Calculated properties

Task: estimate the SCAN result for intermetallic Ag2ZnGa [Fmmm].
Answer: near-Fermi-level density of states (DOS, window half-width ≈ 0.4 eV) 0.274 states/eV per atom

Task: estimate the GGA-PBEsol result for CuTe [R3m] (remark: without LO-TO splitting).
Answer: ω_max(Γ) 200 cm-1

Q: What does mBEEF give for zirconium molybdenum carbide (ZrMoC2) [R3m]?
A: The near-Fermi-level density of states (DOS, window half-width ≈ 0.2 eV) is 0.058 states/eV per atom.

Q: What does PET-OMAD-S (machine-learned potential) give for GeSi2 [I-4m2] (uniaxial [001] strain of +2.4%)?
A: The volume per atom is 21.0 Å3/atom.

Task: estimate the LDA result for rubidium silver rhodium fluoride (Rb2AgRhF6) [Fm-3m].
Answer: calculated Eg 1.28 eV

Task: estimate the HSE result for K2PbSeSO8 [R3m].
Answer: volume per atom 15.1 Å3/atom

Task: estimate the HISS result for Al5P4Sb [R3m].
Answer: calculated Eg 0.75 eV

Q: What does DSH give for CdZn3Se2Te2 [R3m] (uniaxial [11-20] strain of +0.75%)?
A: The calculated minimum direct energy gap is 1.180 eV.